DFT results

r2SCAN gives Sr2YPd4Sb3 (P-4m2) a colour CIELAB (L*) of 71, a colour CIELAB (a*) of 2, a colour CIELAB (b*) of 6 and a colour CIELAB (C*) of 7.
r2SCAN gives cubic La<sub>12</sub>Ni<sub>6</sub>P (Im-3) a colour CIELAB (L*) of 78, a colour CIELAB (a*) of 2, a colour CIELAB (b*) of 2 and a colour CIELAB (C*) of 3.
r2SCAN predicts that LaRh2B2C (I4/mmm) has a colour CIELAB (L*) of 75, a colour CIELAB (a*) of 0.00, a colour CIELAB (b*) of -1 and a colour CIELAB (C*) of 1.
r2SCAN predicts that tetragonal ordered BaZn<sub>2</sub>In<sub>0.5</sub>Al<sub>1.5</sub> (P-4m2) has a colour CIELAB (L*) of 79, a colour CIELAB (a*) of 2, a colour CIELAB (b*) of -1 and a colour CIELAB (C*) of 2.
r2SCAN gives cubic ScIr<sub>7</sub> (Fm-3m) a colour CIELAB (L*) of 87, a colour CIELAB (a*) of 0.00, a colour CIELAB (b*) of 2 and a colour CIELAB (C*) of 2.
r2SCAN gives cubic EuCu (Pm-3m) a colour CIELAB (L*) of 70, a colour CIELAB (a*) of -6, a colour CIELAB (b*) of -5 and a colour CIELAB (C*) of 8.
r2SCAN predicts that Sr2In3Ga (Cm) has a colour CIELAB (L*) of 83, a colour CIELAB (a*) of -3, a colour CIELAB (b*) of -1 and a colour CIELAB (C*) of 3.
r2SCAN+rVV10 predicts that trigonal Sn<sub>3</sub>As<sub>2</sub>Te<sub>6</sub> (P-3) has a colour CIELAB (L*) of 77, a colour CIELAB (a*) of -1, a colour CIELAB (b*) of -3 and a colour CIELAB (C*) of 3.